Si3GeO8 in C2 by GW (G₀W₀@PBE) => calculated Eg (direct) 8.076 eV
lithium yttrium tantalum oxide Li4YTaO6 in C2, +2.4% uniaxial strain along [100] by PBE0@PBE => calculated Eg (direct) 6.596 eV
rhombohedral KNbO3 in R3m, at 6 GPa by GW (G₀W₀@PBE) => calculated Eg (direct) 3.925 eV
Al3As2PO12 in C2 by PW91 => calculated Eg (direct) 4.216 eV
bismuth telluride Bi2Te3 in R-3m, at 4.5 GPa by HSE06 => calculated Eg (direct) 0.542 eV [lab value: Bi2Te3 (R-3m) at ambient pressure: smallest direct gap = 0.18 eV]
lithium tantalum niobium oxide Li2TaNbO6 in R-3 by PBE0@PBE => calculated Eg (direct) 5.500 eV
zirconium platinum sulfide ZrPtS4 in P2/m, -3% biaxial strain in the (100) plane by r2SCAN+rVV10 => calculated Eg (direct) 0.897 eV
B1 LiCl, at 1.5 GPa by PBE0 => calculated Eg (direct) 8.809 eV [lab value: LiCl (Fm-3m) at ambient pressure: band gap = 9.5 eV (approximate, exciton absorption not clearly separated, optical absorption)]
cubic K3Sb by WC => calculated Eg (direct) 0.881 eV [lab value: band gap = 1.4 eV (cubic, p-type photocathode)]
GeZrO4 in Cmmm by LDA => calculated Eg (direct) 1.421 eV
ordered In0.5Ga0.5Se in P6_3mc by HSE06@PBE => calculated Eg (direct) 1.064 eV
cesium potassium palladium fluoride CsKPdF6 in F-43m by PBE => calculated Eg (direct) 2.252 eV